Computed values

r²SCAN ΔSCF on r²SCAN+rVV10 geometries predicts that an N atom (in C4H10N; bonded to 2 C, and to Ti of the surface) of the adsorbed product of the step SiH2(NEt2)2 → SiH2(NEt2)* + NEt2* on TiN(100) (clean surface) (adsorbed at a surface density of 0.86 × 10¹⁴ per cm²) (remark: not checked against measurements; the program warned about the relaxation's electronic state; the product may have lower forms) has an initial-state part of the N 1s shift (relative to N bonded to 2 C and Si in gaseous SiH2(NEt2)2, after adding the adsorbate-free surface's work function) of -0.50 eV.